1. FePt$_{2}$Ni$_{2}$ in R-3m, No. 166, (10-11)-oriented surface, film 9.1 angstroms in thickness: PBEsol mean distance to the closest neighbouring atom 2.458 Å, z$_{max}$ − z$_{min}$ of the slab's atomic positions 7.858 Å, minimum atomic pair distance r$_{min}$ 2.362 Å
2. 2H-tantalum(IV) sulfide in P6$_{3}$/mmc, No. 194, sheet, 3 monolayers: PBE+D3(BJ) mean distance to the closest neighbouring atom 2.467 Å, vertical distance between the top and bottom atoms 14.89 Å, average spacing between neighboring layers 5.877 Å
3. ZnCl2 in R-3m, sheet, 4 layers: PBE+D3(BJ) mean distance to the closest neighbouring atom 2.469 Å, vertical distance between the top and bottom atoms 20.28 Å, average spacing between neighboring layers 5.842 Å
4. tungsten, (111)-oriented surface, film 14.6 angstroms in thickness: PBEsol mean distance to the closest neighbouring atom 2.630 Å, z$_{max}$ − z$_{min}$ of the slab's atomic positions 13.11 Å, minimum atomic pair distance r$_{min}$ 2.480 Å
5. CdZnSSe in R3m, No. 160, (11-20)-oriented surface, film 4.1 angstroms in thickness: PBEsol mean distance to the closest neighbouring atom 2.334 Å, z$_{max}$ − z$_{min}$ of the slab's atomic positions 2.452 Å, minimum atomic pair distance r$_{min}$ 2.259 Å
6. rock-salt CsCl in Fm-3m, (110) surface, 7.5 Å film: PBE mean distance to the closest neighbouring atom 3.459 Å, z$_{max}$ − z$_{min}$ of the slab's atomic positions 4.792 Å, minimum atomic pair distance r$_{min}$ 3.458 Å
7. L10 AuCu, (110)-oriented surface, film 4.0 angstroms in thickness: PBEsol mean distance to the closest neighbouring atom 2.613 Å, z$_{max}$ − z$_{min}$ of the slab's atomic positions 2.108 Å, minimum atomic pair distance r$_{min}$ 2.613 Å
8. Co in Fm-3m, (111) surface, 6.1 Å film: PBE mean distance to the closest neighbouring atom 2.456 Å, z$_{max}$ − z$_{min}$ of the slab's atomic positions 3.986 Å, minimum atomic pair distance r$_{min}$ 2.456 Å
9. In$_{2}$CS in R3m, No. 160, (11-20)-oriented surface, film 5.7 angstroms in thickness: PBEsol mean distance to the closest neighbouring atom 2.235 Å, z$_{max}$ − z$_{min}$ of the slab's atomic positions 4.130 Å, minimum atomic pair distance r$_{min}$ 2.108 Å
10. Cd$_{2}$Zn$_{3}$S$_{5}$ in R3m, No. 160, (11-20)-oriented surface, film 3.9 angstroms in thickness: PBEsol mean distance to the closest neighbouring atom 2.282 Å, z$_{max}$ − z$_{min}$ of the slab's atomic positions 2.516 Å, minimum atomic pair distance r$_{min}$ 2.235 Å
11. GeSb$_{2}$SeTe$_{3}$ in Cm, No. 8, sheet, 1-layer slab: rev-vdW-DF2 mean distance to the closest neighbouring atom 2.907 Å, vertical distance between the top and bottom atoms 11.06 Å, unit-cell parameter a 4.182 Å, b-axis lattice constant 7.233 Å
12. NbVO5 in Cm, (010) surface, 5.6 Å film: PBE mean distance to the closest neighbouring atom 1.733 Å, z$_{max}$ − z$_{min}$ of the slab's atomic positions 5.505 Å, minimum atomic pair distance r$_{min}$ 1.587 Å
13. HfZrN$_{2}$ in C2/m, No. 12, (010)-oriented surface, film 4.8 angstroms in thickness: PBE mean distance to the closest neighbouring atom 2.208 Å, z$_{max}$ − z$_{min}$ of the slab's atomic positions 3.101 Å, minimum atomic pair distance r$_{min}$ 2.178 Å
14. Pt$_{2}$SSe$_{2}$Te in Cm, No. 8, (010)-oriented surface, film 5.7 angstroms in thickness: PBEsol mean distance to the closest neighbouring atom 2.402 Å, z$_{max}$ − z$_{min}$ of the slab's atomic positions 3.765 Å, minimum atomic pair distance r$_{min}$ 2.263 Å
15. CeCuSb2 in P4/nmm, (100) surface, 8.7 Å film: PBEsol mean distance to the closest neighbouring atom 2.791 Å, z$_{max}$ − z$_{min}$ of the slab's atomic positions 6.745 Å, minimum atomic pair distance r$_{min}$ 2.538 Å
16. Ta$_{2}$W$_{2}$Mo$_{3}$ in C2/m, No. 12, (110)-oriented surface, film 13.1 angstroms in thickness: r²SCAN mean distance to the closest neighbouring atom 2.677 Å, z$_{max}$ − z$_{min}$ of the slab's atomic positions 12.07 Å, minimum atomic pair distance r$_{min}$ 2.582 Å